Calculated properties

HSE06 predicts that a Ga vacancy with added H near the interface of Al2O3 on GaN(0001) (0.8 Å into the GaN from interface 1, the Ga face, (0001), of GaN against Al2O3) (remark: one site in one model; a metastable level; includes a wider rearrangement of the stack; this method missed its lab check) has a (+2/+1) charge transition level above the VBM of GaN of 2.59 eV.